Simulation summary

According to the study of adsorption in HSE06 (starting from r2SCAN's structures), a (1 0 0)-oriented ordered Nb3In0.5Al0.5 surface (Pm-3, No. 200) has an E_ads(H) from HSE06 of -1.067 eV.
According to the study of adsorption in HSE06 (starting from r2SCAN+rVV10's structures), the (0001) face of Li-Ag-Sn compound Li3Ag3Sn (R3m, No. 160) has an E_ads(H) from HSE06 of 0.19 eV.
According to the study of adsorption in HSE06 (starting from r2SCAN's structures), the (11-21) surface of Pt2Si (P-62m) has an E_ads(H) from HSE06 of -0.71 eV.
At the the study of adsorption in HSE06 (starting from r2SCAN's structures) level, a (0001)-oriented MgGeTeO6 surface (P-31c, No. 163) shows an E_ads(H) from HSE06 of 0.60 eV.
According to the study of adsorption in HSE06 (starting from r2SCAN's structures), the (1 0 -1) face of Hf5ZrN6 (hafnium zirconium nitride) (C2/m, No. 12) has an E_ads(H) from HSE06 of -0.71 eV.
According to the study of adsorption in HSE06 (starting from r2SCAN's structures), a (1 1 0)-oriented WTe3O12 surface (P-1, No. 2) has an E_ads(H) from HSE06 of -2.37 eV.
At the the study of adsorption in HSE06 (starting from r2SCAN's structures) level, the (10-10) surface of NbS (P-6m2) shows an E_ads(H) from HSE06 of -0.80 eV.
At the the study of adsorption in HSE06 (starting from r2SCAN's structures) level, the (11-21) face of ZrRuSi (zirconium ruthenium silicide) (P-62m, No. 189) shows an E_ads(H) from HSE06 of -1.316 eV.